Simulation summary

Crystal	Space group	Case	Theory	Remark	Result
amorphous In-Zn oxide (In:Zn = 1:1)	-	In atom (bonded to 5 O at 2.11 to 2.18 Å), defect-free, quenched sample 6	r2SCAN	such values missed their lab check, which had only other elements; a learned potential made the glass	¹¹⁵In NMR quadrupolar coupling parameter C_Q 132 MHz; ηQ 0.89
hydroxylated alpha-Al2O3 (0001) surface with 15.3 bridging OH groups per square nanometre	-	reaction O-H* + O-SiH(NMe2)2* → (O)2SiH(NMe2)* + HNMe2 (later ligand exchange; following O-H* + SiH(NMe2)3 → O-SiH(NMe2)2* + HNMe2; the grafted Si is bonded to one O of the surface), 1.37 nm² cell	transition-state theory on HSE06-D3(BJ)//r2SCAN+rVV10	r2SCAN+rVV10 missed its lab check on barriers; a higher saddle may lie on the way; a lower path may exist	log10(k/s⁻¹) at 100 °C 1.5; log10(k/s⁻¹) at 200 °C 3.8; log10(k/s⁻¹) at 300 °C 5.3; log10(k/s⁻¹) at 400 °C 6.3
BaTiO3 in the perovskite structure with 1 H_i and 1 Ti-site Sc per 8 f.u.	-	lowest arrangement found, stress-free, space group P1, pseudocubic axes a ≤ b ≤ c, single domain at 0 K and fixed strain	LDA	the same calculation in r2SCAN+rVV10 missed its lab check; functionals disagree over twofold along one direction; the cell is polar, so this may be a frozen ferroelectric's response	minimum eigenvalue of the total (electronic + ionic) dielectric tensor 35.3; middle eigenvalue of the static dielectric tensor 57.9; largest principal static dielectric constant 145
reaction of GeCl3OH with H2O to form GeCl2(OH)2 and HCl in the gas phase	-	-	PBE0-D3(BJ)//ωB97X-D3(BJ)	-	molar reaction enthalpy ΔrH at T = 298 K 27.1 kJ mol⁻¹
m-HfO2	-	substitutional Zr impurity at the Hf site adjacent to a substitutional W impurity at the Hf site, charge +1, spin 1/2, about C1 symmetry, nucleus: O with 1 W at 1.91 Å and 2 Hf at 2.15 to 2.19 Å, 1.91 Å from the atom with the most spin	r2SCAN on HSE06 geometries	-	e²qQ/h for ¹⁷O 2.67 MHz; site spin magnetisation (Voronoi-cell integration) 0.031 electrons
wurtzite AlN	P63mc	O on N's site next to Ti on Al's site, charge +1, spin 1/2, about Cs symmetry, nucleus: Al with 4 N at 1.88 to 1.89 Å, 3.23 Å from the atom with the most spin	HSE06	-	²⁷Al quadrupolar coupling constant -1.48 MHz; quadrupolar asymmetry parameter ηQ 0.44; site spin magnetisation (Voronoi-cell integration) 0.008 electrons; net s-electron spin within the atom's projector augmented-wave sphere 0.002 electrons; PAW-sphere p spin population of the atom 0.003 electrons; d contribution to the site's PAW-sphere spin magnetisation 0.001 electrons
Si-site vacancy close to the interface of a ZrO2/SiO2 bilayer on Si(001)	-	7.2 Å into the Si from interface 1, the upper (001) face of Si against SiO2, at a site bonded to 4 Si	HSE06	one site in one model; a nearby site is lower; a lower state of another sort isn't counted; this method missed its lab check	effective electron correlation energy, U_eff, of the defect in charge state +1 0.36 eV
a-InZnO (In:Zn = 5:1)	-	In atom (bonded to 5 O; to 6 O without the defect; 1.88 Å from the defect) at an O vacancy (charge 0; the missing O was bonded to 3 In; nearest metals In at 1.8 Å, In at 1.9 Å, In at 2.2 Å, Zn at 3.4 Å and Zn at 3.5 Å)	LAK on r2SCAN geometries	such values missed their lab check, which had only other elements; a learned potential made the glass; it may ionize in a larger cell; includes a lasting rearrangement of the glass	¹¹⁵In NMR quadrupolar coupling parameter C_Q -114 MHz
intermediate of the gas-phase ligand exchange Mo(CH2CHCH2)Cp(CO)2 + AlI3 → MoCpI(CO)2 + Al(CH2CHCH2)I2	-	singlet, with both the old and the new bonds	ωB97X-D3(BJ)	-	entropy with respect to the infinitely separated reactants (298 K, 1 bar) -186.2 J/(mol K); sum of Hirshfeld atomic charges Σq over the fragment from reactant 1 0.20 e
Al(CH3CH(CH2)CH3)2Cl adsorbed on Al/Cu-terminated θ-CuAl2(101)	-	-	detailed balance with unit sticking on rev-vdW-DF2	this method missed its lab check on binding energies	log10 of the thermal desorption rate constant k_des in s⁻¹ at 200 °C 2.4; log10 of the thermal desorption rate constant k_des in s⁻¹ at 300 °C 5.1; log10 of the thermal desorption rate constant k_des in s⁻¹ at 400 °C 7.0
amorphous InGaZnO4 of low density (4.75 g/cm³)	-	nearest metal to an H on metal at an O vacancy holding two H (charge 0)	r2SCAN	such values missed their lab check; a learned potential made the glass; some sites include a lasting rearrangement of the glass	site-averaged magnitude of the ⁶⁷Zn NMR quadrupolar coupling C_Q (6 such Zn sites) 20.4 MHz; lowest absolute value of C_Q(⁶⁷Zn) across 6 Zn-occupied sites 8.5 MHz; upper end of the range of ⁶⁷Zn C_Q magnitudes across 6 sites occupied by zinc 29.7 MHz; spread (1 s.d.) in the absolute value of the nuclear quadrupole coupling constant C_Q of ⁶⁷Zn among 6 sites where the atom is zinc 7.8 MHz; ⁷¹Ga QCC magnitude (C_Q), avg. of 8 sites where the metal is Ga 19.6 MHz; minimum absolute ⁷¹Ga quadrupolar coupling constant C_Q among 8 sites where that atom is Ga 5.2 MHz
4H-SiC	P6_3mc, no. 186	substitutional vanadium impurity at the Si site adjacent to C on the Si site, 4H polytype, charge -1, spin 1, on the quasi-cubic site of Si and the quasi-cubic site of Si, about C1 symmetry, nucleus: Si with 4 C at 1.85 to 1.91 Å, 3.06 Å from the atom with the most spin	HSE06	the isotropic part lacks core polarization	weakest principal silicon-29 hyperfine coupling -17.0 MHz; median-magnitude eigenvalue of A(²⁹Si) -17.4 MHz; largest-magnitude principal value of the ²⁹Si hyperfine tensor -19.6 MHz
the gas-phase dissociation Fe(CO)3(thf) → Fe(CO)3 + THF	-	thf: tetrahydrofuran	r2SCAN-D4//ωB97X-D3(BJ)	not checked against measurements	bond dissociation energy at 0 K 1.14 eV
As vacancy with added F near the interface of Al2O3 on cation-terminated In0.5Ga0.5As(001)	-	7.9 Å into the In0.5Ga0.5As from interface 1, the upper cation-terminated (001) face of In0.5Ga0.5As against Al2O3	HSE06	one site in one model; not checked against measurements	binding energy of F referenced to interstitial F (6.6 Å into In0.5Ga0.5As), Fermi energy at the VBM of In0.5Ga0.5As, positive = bound 2.17 eV; dissociation energy to interstitial F 6.6 Å inside the In0.5Ga0.5As, Fermi level at the middle of the In0.5Ga0.5As band gap 1.80 eV; binding energy (bound if positive) versus interstitial F at a depth of 6.6 Å in In0.5Ga0.5As, Fermi energy at the CBM of In0.5Ga0.5As 1.77 eV
TiN	Fm-3m, no. 225	Os in solid solution, rich limits set by the pure elements or spontaneous vacancies, ignoring other compounds	r2SCAN	not checked against measurements	equilibrium interstitial diffusion activation energy Q in the Ti-rich limit, measured from its lowest-energy site 6.88 eV; equilibrium interstitial diffusion activation energy Q in the N-rich limit, measured from its lowest-energy site 9.09 eV
aq. reaction forming Si(OH)3(OOH) plus As(OH)3 from H2O2 plus Si(OH)3(OAs(OH)2)	-	undissociated molecules at 1 mol/L in pure water, no explicit solvent	DLPNO-CCSD(T)/CBS//B3LYP-D4 plus ωB97M-V/SMD solvation	checked against only a few measurements	reaction Gibbs energy ΔrG at 25 °C 15.4 kJ mol⁻¹
Si	-	substitutional Zn dopant adjacent to a substitutional Te dopant, charge +1, spin 1/2, about Cs symmetry, nucleus: Si with 4 Si at 2.35 to 2.36 Å, 3.79 Å from the atom with the most spin, mean of 2 alike	PBEsol on HSE06 geometries	probably depends on the cell's size	site spin magnetisation (Voronoi-cell integration) 0.016 electrons
m-ZrO2	-	substitutional Cl impurity at the O site adjacent to a substitutional Ca impurity at the Zr site, in its lowest form at each charge	HSE06	not checked against measurements	ΔE_form at ε_vol = -1.5% (hydrostatic), q = -1, EF at VBM 198 meV; ΔE_form at ε_vol = +1.5% (hydrostatic), q = -1, EF at VBM -219 meV; E_form(ε_biax = -2%) − E_form(ε_biax = 0), (001) plane, q = -1, EF = EV 944 meV; E_form(ε_biax = +2%) − E_form(ε_biax = 0), (001) plane, q = -1, EF = EV -794 meV; ΔEf (q = -1, EF = E_VBM) at -1% strain under uniaxial stress along [100] 87 meV; ΔEf (q = -1, EF = E_VBM) at +1% strain under uniaxial stress along [100] -98 meV
bare (111)-oriented aluminum surface	-	Mo atom (in C6MoO5; bonded to 6 C) of reacted Mo(CO)6 (split into C6MoO5 (on Al) and O (on Al)), coverage 0.91 per nm²	r2SCAN ΔSCF on r2SCAN+rVV10 geometries	not checked against measurements; other products may be lower; less sure for a transition metal in a compound	Mo 3d5/2 core-level shift vs. Mo bonded to 6 C in gaseous molybdenum hexacarbonyl (adsorbate-free surface work function added) -2.80 eV; initial-state part of the Mo 3d5/2 shift (relative to Mo bonded to 6 C in gaseous hexacarbonylmolybdenum, after adding the adsorbate-free surface's work function) -0.84 eV; final-state (screening) part of the Mo 3d5/2 shift (relative to Mo bonded to 6 C in gaseous hexacarbonylmolybdenum, after adding the adsorbate-free surface's work function) -1.96 eV
cubic Y2O3	Ia-3, no. 206	substitutional Ni impurity at the Y site, on the Y site with 6 O neighbours at a mean 2.28 Å, net spin 1 μB at charge -2 and 0 μB at charge -3, in a metastable form at charge -2	HSE06	it has rearranged away from the named sites	configuration-coordinate difference ΔQ between the q = -2 and q = -3 equilibrium geometries 3.81 amu^½ Å; largest atomic displacement between the -2 and -3 charge states 0.44 Å
bare (111)-oriented nickel surface	-	ordered monolayer of the sulfonic acid C6H6O3S (R-SO3H → RSO3* + ½ H2, R = phenyl), 3.21 molecules per nm², 1 per cell	rev-vdW-DF2	this kind of calculation missed its lab check; such tilts were far too large	angle between the chain axis and the surface normal 59 °
Mo(110)–amorphous SiO2–Mo(110) junction with O added at an areal density of 1.8 nm⁻²	-	O atom (bonded to 2 Si at 1.64 to 1.66 Å with an angle of 123°; 2.8 Å from the defect's centre; 3.2 Å into the amorphous SiO2 from the electrode's outer plane) at N on O's site (1.5 Å outside the electrode's outer plane) in a stack	r2SCAN	one small model of the interface; the stack has a lower, rebuilt form	ground-state QTAIM charge of O -1.68 e; electron accumulation on the atom upon its core ionization, counted over bands within approx. 1 eV of the Fermi level -0.01
V_O + NH complex near the a-SiO2/a-InGaZnO4 interface	-	3.3 Å into the amorphous InGaZnO4 from interface 1	r2SCAN	one site in one model; includes a wider rearrangement of the stack; a lower structure may be missing; the passivant doesn't stay bonded at the defect; an unsure charge correction; its depth differs with its charge; not checked against measurements	Eb vs. free NH radical (EF = E_VBM of a-InGaZnO4, positive if bound) 3.81 eV
alpha-BeO	-	substitutional B impurity at the Be site, net spin 0 μB at charge +1 and 1 μB at charge 0	HSE06	one charge is never the lowest (negative U); one vibration describes it poorly; from an extrapolated curve; such barriers missed their lab check, and real ones can be far lower	classical electron capture barrier at charge +1 from the configuration coordinate diagram 0.48 eV; Marcus barrier for electron capture in charge state +1 0.32 eV; nonradiative hole capture barrier in the Marcus approximation, charge state 0 before capture 1.34 eV